SG4 run on Ti3B4 [Immm] finished: mean density of states in a window of roughly ±0.2 eV centred on E_F = 0.343 states/eV per atom
DFT-r2SCAN run on SnPbGe3Si3 [Pm], biaxially strained by -2% in the (001) plane finished: mean density of states in a window of roughly ±0.2 eV centred on E_F = 0.062 states/eV per atom, E(ε) − E(0) = 9.183 meV per atom, mean in-plane stress σ_∥ (positive = tensile) = -2.906 GPa
r2SCAN+SOC run on SrPdCu2 [R-3m] (remark: doubtful) finished: mean density of states in a window of roughly ±0.2 eV centred on E_F = 0.366 states/eV per atom
WC run on TiTaAl [P63/mmc] finished: mean density of states in a window of roughly ±0.2 eV centred on E_F = 0.417 states/eV per atom
OFR2 run on V6IrNi [Pm-3] finished: mean density of states in a window of roughly ±0.2 eV centred on E_F = 0.984 states/eV per atom
DFT-PBEsol run on Sc2TaC2 [C2/c] finished: mean density of states in a window of roughly ±0.2 eV centred on E_F = 0.422 states/eV per atom, modulus of rigidity (Hill average) = 112.3 GPa, VRH-averaged elastic modulus E = 269.6 GPa, Hill-averaged Poisson ratio = 0.201, longitudinal sound velocity v_l (polycrystalline) = 6.594 km/s, polycrystalline transverse sound velocity = 4.034 km/s
WC run on VGaO2 [R-3m] finished: mean density of states in a window of roughly ±0.2 eV centred on E_F = 0.667 states/eV per atom, ⟨v_F⟩ = 2.897 10⁵ m/s
DFT-r2SCAN run on ScCuPb [F-43m], in the unit cell of ScAuPb finished: mean density of states in a window of roughly ±0.2 eV centred on E_F = 0.165 states/eV per atom, ⟨v_F⟩ = 3.787 10⁵ m/s